Computed values

zincblende GaAs (F-43m), Ta at an interstitial site, charge state +2, 3 unpaired electrons, free-carrier scattering neglected, defect concentration 1 × 10²⁰ cm⁻³ by PBEsol (partly with r2SCAN force constants) + T-matrix and Boltzmann transport (remark: the same calculation in r2SCAN missed its lab check on dopants that give free carriers; the defect's scattering is probably a little low; leaves out scattering by the defect's spin or reorientation) → average inverse relaxation time for phonon-defect scattering at 0.5 THz 0.12 ns⁻¹, average inverse relaxation time for phonon-defect scattering at 1 THz 2.9 ns⁻¹, average inverse relaxation time for phonon-defect scattering at 1.5 THz 30 ns⁻¹, average inverse relaxation time for phonon-defect scattering at 2 THz 86 ns⁻¹, average inverse relaxation time for phonon-defect scattering at 3 THz 110 ns⁻¹, average inverse relaxation time for phonon-defect scattering at 4 THz 27 ns⁻¹
a-In-Zn-O (cation ratio In:Zn = 1:3), O atom (neighbours Zn at 1.94 Å (which has 4 O), Zn at 2.00 Å (3 O), Zn at 2.00 Å (4 O), Zn at 2.13 Å (4 O); 2.59 Å from the defect) at an O vacancy (charge 0; the missing O was bonded to 4 Zn; nearest metals Zn at 1.6 Å, Zn at 1.8 Å, Zn at 1.9 Å, Zn at 2.1 Å and Zn at 3.5 Å) by HSE06 on r2SCAN geometries (remark: such values missed their lab check; a learned potential made the glass) → electric quadrupole coupling constant C_Q of the O-17 nucleus -2.08 MHz, electric-field-gradient (EFG) asymmetry η 0.30
clean amorphous InGaZnO4 after addition of HF at 7.7 nm⁻², recoil ejection of InF from the surface, single trajectory, 8.361 eV kick to the whole InF group along the outward normal (3 In-O and 2 In-F surface bonds, In 1.80 Å below the topmost atom), 1.16 nm² cell at 0 K, fragment taken as the kicked atoms with the ligands they carried, less any lost on the way by r2SCAN molecular dynamics (remark: may be off, as the trajectory didn't conserve energy well; a learned potential made the glass) → departing fragment's kinetic energy normal to the surface at 14.8 fs 7.32 eV, departing fragment's kinetic energy normal to the surface at 32.8 fs 5.01 eV, departing fragment's kinetic energy normal to the surface at 53.8 fs 2.62 eV, departing fragment's kinetic energy normal to the surface at 83.8 fs 1.65 eV, departing fragment's kinetic energy normal to the surface at 122.8 fs 0.58 eV, departing fragment's kinetic energy normal to the surface at 181.3 fs 0.54 eV
the reaction N2H4* → 2 NH2* on Rh(111) precovered with 1.9 (Cp) per nm², 1.57 nm² cell by r2SCAN+rVV10//rev-vdW-DF2 (remark: the same calculation in rev-vdW-DF2 missed its lab check on clean surfaces' barriers; the slab's lower magnetic state isn't used) → forward barrier Ea,fwd, referenced to the adsorbed reactant 0.48 eV, transition-state energy relative to the separately adsorbed products 1.97 eV
amorphous mixed oxide of indium, gallium and zinc in the atomic proportions 2:1:3, In atom (bonded to 6 O; 3.21 Å from the defect) at interstitial H (charge -1; as H on metal; nearest metals Zn at 1.7 Å, In at 1.8 Å, Zn at 2.7 Å, Zn at 2.8 Å and Zn at 3.0 Å) by LAK on r2SCAN geometries (remark: such values missed their lab check, which had only other elements; a learned potential made the glass; usually not the lowest form at this charge; includes a lasting rearrangement of the glass) → nuclear quadrupole interaction constant C_Q(¹¹⁵In) 89 MHz
m-ZrO2, Si–Ge defect pair (Si_Zr–Ge_Zr), charge -2, C1 symmetry, local vibrational mode: the 3rd highest of 3, mainly a stretch of O-Si by RPBE at r2SCAN's lattice (remark: its lab check passed, but had no case like this; the structure may be metastable in r2SCAN) → wave number within the harmonic approximation 832 cm⁻¹
a-Ga-Zn-O (cation ratio Ga:Zn = 2:1), Zn atom (bonded to 4 O at 1.94 to 2.27 Å), defect-free quenched configuration #5 by LAK on r2SCAN geometries (remark: such values missed their lab check; a learned potential made the glass; the sign means little, as η is near 1) → QCC C_Q for Zn-67 22.4 MHz
sapphire (Al2O3), Ca at the Al position, charge +2, spin 3/2, about C3 symmetry, nucleus: Al with 6 O at 1.80 to 2.13 Å, 2.13 Å from the atom with the most spin, mean of 3 alike by r2SCAN on HSE06 geometries (remark: the ground state is unsure; the isotropic part lacks core polarization) → a_iso(²⁷Al) -6.51 MHz, ²⁷Al anisotropic hyperfine constant b (A∥ = a + 2b) 0.16 MHz
Hf0.25Zr0.75O2:Sc (Pca2₁, 12.5% cation-site substitution, 3.12% of O sites vacant for charge balance), unstressed, one Zr21Hf7Sc4O62 special quasi-random structure, single-domain, long axis labelled 1, positive 3 along the polarization relative to the fluorite parent phase by r2SCAN+rVV10 (remark: not checked against measurements) → elastic stiffness constant C44 64 GPa, elastic stiffness constant C55 56 GPa, elastic stiffness constant C66 86 GPa
bare β-Ga2O3(010), ordered monolayer of the thiol C10H5F17S (R-SH → RS* + H*, R = 1H,1H,2H,2H-perfluorodecyl, H* on a surface anion), 1.46 molecules per nm², 1 per cell by rev-vdW-DF2 (remark: this kind of calculation missed its lab check; such tilts were far too large) → polar angle of the tail axis measured from the substrate normal 72 °
Si2Cl6/Si-terminated CoSi2(111) with an Co precoverage of 5.4 nm⁻², periodic surface cell of 1.12 square nanometres by rev-vdW-DF2 → shortest Cl–Co bond length between adsorbate and surface 2.34 Å, d_max(Cl-Si) within the adsorbate 2.10 Å, d(Si–Si) in the adsorbate 2.36 Å
fluorine diffusing along a symmetric Σ3 (112)[1-10] tilt boundary in FCC iridium by r2SCAN (remark: this method missed its lab check) → energy of F in the substitutional position above its ground-state configuration there 0.00 eV, energy of the F–vacancy complex on Ir sites above the most stable F configuration there 1.16 eV, relative stability of the F interstitial (energy above the lowest-energy F state there) 1.18 eV
homogeneous gas reaction in which SnH2Cl2 and SiH4 swap ligands to yield SnH3Cl and SiH3Cl by PW6B95-D3(BJ)//ωB97X-D3(BJ) (remark: not checked against measurements) → enthalpy of reaction at 298 K -1.3 kJ/mol
ferroelectric LiTaO3, Fe at the Ta position by DD-RSH-CAM (remark: less sure for a partly filled d or f shell; the carriers may be the host's own; a charge may not be stable; this method missed its lab check) → transition level (3+/1+) above Ev 1.91 eV, transition level (3+/1+) below Ec 4.63 eV
aqueous conversion of [Cu(H2O2)(O2)(H2O)4]⁺ (octahedral, triplet, ligand bound by 1 O and 1 OH, protonated at O and coordinated O) to [Cu(H2O2)(O2)(H2O)3]⁺ (square pyramidal, triplet, ligand bound by 1 O and 1 OH, protonated at O and coordinated O), balanced by liquid water; ligand, in any protonation state: peroxide by PBE0-D3(BJ)/SMD//B3LYP-D4 with no outer waters (remark: not checked against measurements; a ligand is largely a radical, so the oxidation state is only formal) → standard Gibbs free energy change at 25 °C 2.3 kJ/mol
Mo in place of one Si atom 0.5 Å below the Si/Ti-terminated C54-TiSi2(131) surface, axes a < b < c by rev-vdW-DF2 → vertical position of Mo above the clean surface's outermost atoms -0.51 Å, shift of Mo from its lattice site 0.37 Å, nearest-neighbor Mo–Si distance 2.46 Å, nearest-neighbor Mo–Ti distance 2.56 Å, AIM atomic charge q_Mo -0.07 e, largest host-lattice atomic displacement u_max 0.28 Å
zinc-blende ZnSe (F-43m), Ti on Zn's site, net spin 1 μB at charge +1 and 2 μB at charge 0 by r2SCAN → configuration-coordinate difference ΔQ between the q = +1 and q = 0 equilibrium geometries 1.99 amu^½ Å, peak atomic displacement for the +1/0 charge-state pair 0.07 Å
Si40O40N18C10H14 model of amorphous SiOCN with 11 at.% hydrogen, reaction Si-O + CH3OH → Si-OCH3 + H-O of one molecule with one Si-O bond, representative 1.6 Å Si–O bond in the empty glass, attacked Si with 3 O + 1 C, leaving O with 2 Si at 120° to the bond by r2SCAN+rVV10 (remark: the glass is a bond-switching model) → partial charge of the attacked silicon from Bader analysis 3.14 e, leaving O Bader charge -1.64 e
4H-SiC (P63mc), Ge on Si's site next to interstitial H, on the quasi-cubic site of Si, net spin 0 μB at charge +1 and 1 μB at charge 0, in a metastable form at charge +1 by HSE06 (remark: one charge is never the lowest (negative U); one vibration describes it poorly; from an extrapolated curve; such barriers missed their lab check, and real ones can be far lower) → height of the crossing point above the initial-state minimum in the configuration coordinate diagram, electron capture at q = +1 0.18 eV, Marcus barrier for conduction-band electron capture by the +1 charge state 0.19 eV, Marcus barrier for valence-band hole capture by the 0 charge state 0.01 eV
SiO2(0001) (α-quartz, 9.7 geminal silanols/nm²), B atom (bonded to 3 H, and to O of the surface) of intact adsorbed BH3, surface coverage 0.70 nm⁻² by PBEsol ΔSCF on r2SCAN+rVV10 geometries (remark: its lab check passed, but had no case like this) → B 1s binding energy (referenced to the vacuum level of the adsorbate-free surface, calibrated to one measured line) 194.83 eV
MoBr4(ads) → MoBr3(ads) + Br(ads) on MoSi2(112) (tetragonal, Si termination, Cl precoverage 8.1 nm⁻²), periodic surface cell of 1.24 square nanometres by rev-vdW-DF2 (remark: the layer has a lower arrangement that the search missed; the saddle has no imaginary mode on a rigid slab; the surface itself rearranges; the layer rearranges into a higher form than its reference, and a lower one may exist; may include a further rebuilding of the surface) → Mo–Br distance in the transition state, breaking bond 3.47 Å, q_ads(TS), net Bader charge -0.58 e, ZPE(TS) − ZPE(reactant state) 0.01 eV
monoclinic Hf0.5Zr0.5O2 (P21/c) alloyed with Y and Mo at 12.5% and 6.25% of the metal sites, respectively, unstressed, disorder represented by a single Hf13Zr13Y4Mo2O64 quasirandom cell by HSE06 on r2SCAN+rVV10 geometries (remark: not checked against measurements) → calculated electronic band gap (counting any defect levels) 3.0 eV
protolytic elimination of CH4 from SiHF2CH3 + HF to form SiHF3 in the gas phase by PW6B95-D3(BJ)//ωB97X-D3(BJ) (remark: the same calculation in ωB97M-V missed its lab check on activation energies) → 298 K activation enthalpy for the singlet channel measured from the separated-reactant asymptote 126.2 kJ/mol
isolated Au atom on substrate-free 1H-MoTe2 single layer with a through-thickness Te divacancy, one Te atom missing from each face at the same lateral site by RPBE on r2SCAN+rVV10 geometries (remark: not checked against measurements; leaving the opening costs more; at its deepest site the atom has taken the place of one Mo, which it pushed off) → through-sheet diffusion barrier from the deepest site 0.54 eV